With vdW-DF3-opt2, we obtain for Ga5Ge in Cmmm, orthorhombic (remark: doubtful: it includes the strain energy of another functional's geometry) a formation energy from the elements of 0.09 eV atom⁻¹.

Calculations on BeHg3Te4 in P-43m, cubic with DFT (PBEsol) yield a formation energy from the elements of -0.17 eV atom⁻¹.